Calculated properties

r2SCAN+rVV10 run on clean Cu(111), reaction [C4H3S]* + Ru(tmm)(CO)3 → [C4H3S]Ru(tmm)(CO)2* + CO (Ru(tmm)(CO)3 = tricarbonyl(trimethylenemethane)ruthenium) at a full inhibitor layer of thiophene (bound by thiophene → C4H3S* + ½ H2; 4.7 per nm²), less one molecule per cell,, in-plane cell area 1.48 nm² (remark: not checked against measurements; an unconfirmed saddle) finished: energy of the transition state with respect to the separated reactants = 1.39 eV, ETS − EIS, with the adsorbed state as initial state (IS) = 1.94 eV
optB88-vdW//r2SCAN+rVV10 run on clean TiN (100) facet, reaction InMe3 → InMe2* + Me* (InMe3 = trimethylindium) at a full inhibitor layer of aniline (bound by aniline → C6H6N* + ½ H2; 4.5 per nm²), less one molecule per cell,, in-plane cell area 1.78 nm² (remark: not checked against measurements; its electronic state is in doubt) finished: energy of the transition state with respect to the separated reactants = -0.02 eV, ETS − EIS, with the adsorbed state as initial state (IS) = 1.03 eV, transition-state energy difference between the inhibited and uninhibited surfaces (inhibited − uninhibited, each at its best site) = 0.65 eV
r2SCAN+rVV10 run on a-HfO2 slab with 6.7 surface OH per nm², reaction [C8H17O3P]H* + Hf(NMe2)4 → [C8H17O3P]Hf(NMe2)3* + HNMe2 (Hf(NMe2)4 = tetrakis(dimethylamido)hafnium) at a full inhibitor layer of octylphosphonic acid (bound by OctPO3H2 + OH* → PC8H17O3* + H* + H2O; 5.0 per nm²), in-plane cell area 1.19 nm² (remark: not checked against measurements; from a constrained structure, not a true saddle; one patch of a glass that a learned potential made; the reference layer relaxed to a lower form) finished: energy of the transition state with respect to the separated reactants = 6.38 eV, ETS − EIS, with the adsorbed state as initial state (IS) = 6.98 eV
HSE06-D3(BJ)//r2SCAN+rVV10 run on a-SiO2 slab with 4.1 surface OH per nm², reaction [C8H17O3P]H* + Ru(EtCp)2 → [C8H17O3P]Ru(EtCp)* + EtCpH (Ru(EtCp)2 = bis(ethylcyclopentadienyl)ruthenium) at a full inhibitor layer of octylphosphonic acid (bound by OctPO3H2 + OH* → PC8H18O3* + H2O; 4.1 per nm²), in-plane cell area 1.45 nm² (remark: not checked against measurements; from a constrained structure, not a true saddle; one patch of a glass that a learned potential made; the slab has a lower form) finished: energy of the transition state with respect to the separated reactants = 5.53 eV, ETS − EIS, with the adsorbed state as initial state (IS) = 6.17 eV
optB88-vdW//r2SCAN+rVV10 run on bare Ru(0001), reaction [C3H3N2]* + Ru(tmm)(CO)3 → [C3H3N2]Ru(tmm)(CO)2* + CO (Ru(tmm)(CO)3 = tricarbonyl(trimethylenemethane)ruthenium) at a full inhibitor layer of imidazole (bound by imidazole → C3H3N2* + ½ H2; 4.4 per nm²), less one molecule per cell,, 1.57 nm² cell (remark: not checked against measurements; from a constrained structure, not a true saddle; other bonds change too; the top may be a constrained point on the way into the layer) finished: energy of the transition state with respect to the separated reactants = 0.88 eV, ETS − EIS, with the adsorbed state as initial state (IS) = 1.77 eV
optB88-vdW//r2SCAN+rVV10 run on bare W(110), reaction Hf(NMe2)4 → C8H23HfN4* + H* (by C-H scission; Hf(NMe2)4 = tetrakis(dimethylamido)hafnium) at a full inhibitor layer of (dimethylamino)dimethyl(octyl)silane (bound by SiMe2(nOct)(NMe2) → SiC11H26N* + CH3*; 1.3 per nm²), 1.48 nm² cell (remark: not checked against measurements) finished: energy of the transition state with respect to the separated reactants = 0.07 eV, transition-state energy difference between the inhibited and uninhibited surfaces (inhibited − uninhibited, each at its best site) = 3.00 eV